Calculated properties

## monoclinic hafnium dioxide, scandium–scandium defect pair (ScHf–ScHf), charge -1, spin 1/2, about C1 symmetry, nucleus: Sc with 7 O at 2.06 to 2.33 Å, part of the defect, 2.17 Å from the atom with the most spin
HSE06 results
remark: this charge is never the stable one
net spin on the atom (in its Voronoi cell): -0.009 electrons
net s spin on the atom (in its PAW sphere): -0.001 electrons
net p spin on the atom (in its PAW sphere): -0.002 electrons
net d spin on the atom (in its PAW sphere): -0.009 electrons

## 4H-SiC (P63mc), Sc on Si's site next to interstitial O, 4H polytype, charge +1, spin 1, on the quasi-cubic site of Si, about C1 symmetry, nucleus: Si with 4 C at 1.83 to 1.88 Å, 1.83 Å from the atom with the most spin, mean of 2 alike
HSE06 results
remark: the ground state is unsure
net spin on the atom (in its Voronoi cell): 0.005 electrons
net s spin on the atom (in its PAW sphere): -0.003 electrons
net p spin on the atom (in its PAW sphere): -0.009 electrons
net d spin on the atom (in its PAW sphere): 0.010 electrons